Calculated properties

formula	system	theory	Q_Bader(In), mean [e]	Q_Bader(Hf), mean [e]	Q_Bader(O), mean [e]
polar orthorhombic (Pca21) HfO2 with In on 6.25% of the cation sites and compensating vacancies on 1.56% of the O sites	clamped to the polar phase's (111) plane at -2% biaxial strain, in its own lowest orientation, one quasi-random Hf30In2O63 cell	r2SCAN+rVV10	2.01	2.72	-1.36